Q: What does r2SCAN meta-GGA give for Ba4LuPt3O12 in C2/m?
A: The mean Bader charge on barium atoms is 1.62 e, the mean Bader charge on lutetium atoms is 2.18 e, the mean Bader charge on platinum atoms is 1.58 e and the mean Bader charge on oxygen atoms is -1.12 e.

Task: estimate the r²SCAN+rVV10 result for FrHS$_3$ in P2$_1$.
Answer: nearest-neighbour bond length d(H–S) 1.41 Å, nearest-neighbour S–S distance 2.05 Å and nearest-neighbour bond length d(Fr–S) 3.60 Å

Q: What does r2SCAN meta-GGA give for Sn$_3$Pd$_4$ in I4/mmm (remark: elastically unstable)?
A: The C$_{11}$ is 118 GPa, the C$_{12}$ is 107 GPa, the C$_{13}$ is 109 GPa, the C$_{33}$ is 195 GPa, the C$_{44}$ is -3.0 GPa and the C$_{66}$ is 15.3 GPa.

Q: What does r2SCAN meta-GGA give for La$_4$SrON$_4$ in I4/m?
A: The ratio of bulk to shear moduli (K/G) is 1.81, the longitudinal elastic wave velocity (v$_l$) is 5.62 km/s, the transverse sound velocity is 3.17 km/s, the average sound speed v$_{avg}$ is 3.53 km/s, the θ$_D$ is 397 K and the theoretical minimum κ$_L$ is 0.95 W/mK.